When a surface Cu atom (bonded to H and 9 Cu, and to Si of the adsorbate; level with the adsorbate-free surface's top heavy atom; one of 2 alike) beside intact adsorbed SiH3(NMe2) on bare Cu(111) (coverage 1.14 per nm²) is calculated with r²SCAN on r²SCAN+rVV10 geometries, the Bader effective charge of copper in the ground state is -0.02 e and the final-state Bader charge of Cu, including the core-hole charge is 0.49 e.